* HfRb₂IBr₅ (I4mm, tetragonal): DFT-LDA mean clamped-ion dielectric constant 3.583, static refractive index n(0) averaged over directions 1.893, birefringence n∥ − n⊥ relative to the optic axis 0.038
* Mg₄Na₂Cs₂As₃P (I4mm, tetragonal): GGA-PBEsol (remark: doubtful) mean clamped-ion dielectric constant 7.364, static refractive index n(0) averaged over directions 2.714
* ZrSn3O8 (I-42m): GGA-PBEsol mean clamped-ion dielectric constant 5.392, static refractive index n(0) averaged over directions 2.322, birefringence n∥ − n⊥ relative to the optic axis -0.076
* Mg2CdZnTe4 (Cm): GGA-PBEsol mean clamped-ion dielectric constant 7.009, static refractive index n(0) averaged over directions 2.647
* double perovskite strontium aluminum tantalate: AM05 mean clamped-ion dielectric constant 4.379, static refractive index n(0) averaged over directions 2.093, birefringence n∥ − n⊥ relative to the optic axis 0.000
* CaSr₂I₆ (P6̄2m, hexagonal): GGA-PBEsol mean clamped-ion dielectric constant 5.051, static refractive index n(0) averaged over directions 2.248, birefringence n∥ − n⊥ relative to the optic axis -0.041
* Mg₂Sr₃BaAs₄ (Cm, monoclinic), constrained to the BaSr₃Mg₂P₄ lattice: GGA-PBEsol (remark: doubtful) mean clamped-ion dielectric constant 9.258, static refractive index n(0) averaged over directions 3.043
* GaAlS2Se (Cm), +0.5% biaxial strain in the (100) plane: r²SCAN+D3(BJ)-ATM mean clamped-ion dielectric constant 5.255, static refractive index n(0) averaged over directions 2.292
* BaHAt (P4/nmm, tetragonal): GGA-PBEsol mean clamped-ion dielectric constant 5.429, static refractive index n(0) averaged over directions 2.330, birefringence n∥ − n⊥ relative to the optic axis 0.029
* NaHSe (sodium hydroselenide) (C2, monoclinic): EV93 mean clamped-ion dielectric constant 2.684, static refractive index n(0) averaged over directions 1.638
* CuY3N2S2 (P-4m2): GGA-PBEsol (remark: doubtful) mean clamped-ion dielectric constant 8.341, static refractive index n(0) averaged over directions 2.888
* TiPbF₆ (Fm3̄m, cubic): DFT-LDA mean clamped-ion dielectric constant 2.513, static refractive index n(0) averaged over directions 1.585, birefringence n∥ − n⊥ relative to the optic axis 0.000
* B₂PAs (P4̄m2, tetragonal), at 16 GPa: GGA-PBEsol (remark: doubtful) mean clamped-ion dielectric constant 9.608, static refractive index n(0) averaged over directions 3.100
* TaIn₂AsO₈ (Cmmm, orthorhombic): N12 (remark: doubtful) mean clamped-ion dielectric constant 4.955, static refractive index n(0) averaged over directions 2.226
* Li3TlI4 (Cmmm): DFT-LDA mean clamped-ion dielectric constant 5.164, static refractive index n(0) averaged over directions 2.272
* PbMg₂Se₄ (I4̄2m, tetragonal): GGA-PBEsol (remark: doubtful) mean clamped-ion dielectric constant 9.213, static refractive index n(0) averaged over directions 3.035
* Sr₃AsP (Pmmn, orthorhombic): GGA-PBEsol (remark: doubtful) mean clamped-ion dielectric constant 8.695, static refractive index n(0) averaged over directions 2.949
* K4InI3Br2 (C2/m): r²SCAN mean clamped-ion dielectric constant 3.222, static refractive index n(0) averaged over directions 1.795
* Ga₂SeTe₂ (Cm, monoclinic): GGA-PBEsol (remark: doubtful) mean clamped-ion dielectric constant 10.38, static refractive index n(0) averaged over directions 3.221
* AlInPAs (P3m1, trigonal), shear strain of +3% between the [11̄00] and [0001] directions: GGA-PBEsol (remark: doubtful) mean clamped-ion dielectric constant 10.37, static refractive index n(0) averaged over directions 3.220
* HgK₂Br₂Cl₂ (C2/m, monoclinic): GGA-PBEsol mean clamped-ion dielectric constant 3.435, static refractive index n(0) averaged over directions 1.853
* Zn₃HgCd₂Se₆ (P3m1, trigonal): EV93 (remark: doubtful) mean clamped-ion dielectric constant 7.088, static refractive index n(0) averaged over directions 2.662
* K₂GeSeTe (P2₁/m, monoclinic): r²SCAN mean clamped-ion dielectric constant 5.645, static refractive index n(0) averaged over directions 2.376
* CdK₂FCl₃ (Immm, orthorhombic): r²SCAN+D3(BJ) mean clamped-ion dielectric constant 2.556, static refractive index n(0) averaged over directions 1.599